MgSc4C2S(11-20) surface (P-6m2), d_slab = 8.4 Å by DFT-r2SCAN -> D(E) averaged from about 0.2 eV below to about 0.2 eV above E_F 0.472 states/eV per atom
MgLaCu2Al(100) surface (I-4m2), d_slab = 8.3 Å by DFT-PBEsol (remark: doubtful) -> D(E) averaged from about 0.2 eV below to about 0.2 eV above E_F 0.857 states/eV per atom
Ti2C (Pnma), (100) surface, 14.9 Å film by DFT-r2SCAN -> D(E) averaged from about 0.2 eV below to about 0.2 eV above E_F 0.748 states/eV per atom
Au2Cu2SnSb(100) surface (I4mm), d_slab = 8.3 Å by DFT-r2SCAN (remark: doubtful) -> D(E) averaged from about 0.2 eV below to about 0.2 eV above E_F 0.338 states/eV per atom
NiSn (P63/mmc), (10-10) surface, 13.6 Å film by DFT (LDA) -> D(E) averaged from about 0.2 eV below to about 0.2 eV above E_F 0.565 states/eV per atom
Hf2TiN(010) surface (Immm), d_slab = 4.1 Å by DFT-PBEsol -> D(E) averaged from about 0.2 eV below to about 0.2 eV above E_F 0.601 states/eV per atom
ZrAuAl2, (001) slab, about 13 Å thick, orientation given in the ordered crystal's axes, with indium in place of the outermost aluminum by DFT-HSE06 -> D(E) averaged from about 0.2 eV below to about 0.2 eV above E_F 0.537 states/eV per atom
Mo3MnGa2C2(11-20) surface (P3m1), d_slab = 7.5 Å by DFT-r2SCAN -> D(E) averaged from about 0.2 eV below to about 0.2 eV above E_F 0.481 states/eV per atom, spin polarization around the Fermi energy -0.75 %, maximum local spin moment 3.342 μB
PtNi2B(001) surface (Cmcm), d_slab = 10.5 Å by DFT (LDA) -> D(E) averaged from about 0.2 eV below to about 0.2 eV above E_F 0.627 states/eV per atom
RuPdP(110) surface (F-43m), d_slab = 9.8 Å by DFT-PBEsol -> D(E) averaged from about 0.2 eV below to about 0.2 eV above E_F 0.542 states/eV per atom
YNi6Ge6(10-11) surface (P6/mmm), d_slab = 7.7 Å by DFT-PBEsol -> D(E) averaged from about 0.2 eV below to about 0.2 eV above E_F 0.685 states/eV per atom
Hf3Ru2Ni(110) surface (P4/mmm), d_slab = 9.0 Å by DFT-HSE06 -> D(E) averaged from about 0.2 eV below to about 0.2 eV above E_F 0.614 states/eV per atom
Hf5VRu4(110) surface (P4/mmm), d_slab = 6.8 Å by HISS -> D(E) averaged from about 0.2 eV below to about 0.2 eV above E_F 0.382 states/eV per atom, spin polarization around the Fermi energy -34.80 %, maximum local spin moment 2.849 μB
Cu8Ge(110) surface (I4/mmm), d_slab = 10.7 Å by DFT-HSE06 -> D(E) averaged from about 0.2 eV below to about 0.2 eV above E_F 0.248 states/eV per atom
TiNb2Mo3 (Cmm2), (010) surface, 6.8 Å film by DFT (LDA) -> D(E) averaged from about 0.2 eV below to about 0.2 eV above E_F 1.349 states/eV per atom
SrRhZnIn(11-20) surface (R3m), d_slab = 8.8 Å by r2SCAN+D3(BJ) -> D(E) averaged from about 0.2 eV below to about 0.2 eV above E_F 0.661 states/eV per atom
Mg3PtAl3Ge2(10-10) surface (P-62m), d_slab = 5.8 Å by DFT (LDA) -> D(E) averaged from about 0.2 eV below to about 0.2 eV above E_F 0.404 states/eV per atom
Y3AuZn2 (P4/mmm) by r2SCAN-L -> D(E) averaged from about 0.2 eV below to about 0.2 eV above E_F 0.764 states/eV per atom
HfCoSi(100) surface (P4/nmm), d_slab = 7.4 Å by DFT-HSE06 -> D(E) averaged from about 0.2 eV below to about 0.2 eV above E_F 0.350 states/eV per atom
LaCoGe2 (Cmcm), (001) surface, 6.3 Å film by DFT (LDA) -> D(E) averaged from about 0.2 eV below to about 0.2 eV above E_F 0.798 states/eV per atom
Ir2Pt (I4/mmm) by optB86b-vdW -> D(E) averaged from about 0.2 eV below to about 0.2 eV above E_F 1.242 states/eV per atom, average electron speed at the Fermi level 4.756 10⁵ m/s
Lu2Cu2In(101) surface (P4/mbm), d_slab = 9.8 Å by AM05 (remark: doubtful) -> D(E) averaged from about 0.2 eV below to about 0.2 eV above E_F 0.698 states/eV per atom
FeRhSe2 (P-4m2), 2D sheet, 2L by HSE06+D3(BJ) -> D(E) averaged from about 0.2 eV below to about 0.2 eV above E_F 0.298 states/eV per atom
MgSc4PtCu2(10-10) surface (R-3m), d_slab = 4.0 Å by DFT-PBEsol -> D(E) averaged from about 0.2 eV below to about 0.2 eV above E_F 1.249 states/eV per atom